Calculated properties

Q: What does r²SCAN+rVV10 give for single Ca atom on freestanding monolayer 1H-MoS2 with a top-and-bottom S pair both substituted by O (at the energy maximum along the penetration reaction coordinate)?
A: The shortest Ca-S distance is 2.95 Å and the deformation energy of the sheet is 7.08 eV.